crystal  space group  functional  remark  calculated smallest direct gap [eV]
PtSn2ZrSe8  C2/m, #12  PBEsol  doubtful: the gap is so narrow that the bands may be crossed or inverted  0.060
ordered AlAs0.5P0.5  P3m1, #156  HSE06@PBE  -  2.603